1. tricarbonyl(1,3-cyclohexadiene)ruthenium adsorbed on bare θ-TaN(0001), ending in Ta, molecular adsorbate, areal density 1.12 nm⁻²: vdW-DF2 (remark: the surface is metastable, as it has a lower form) shortest bond from adsorbate C to surface Ta 2.19 Å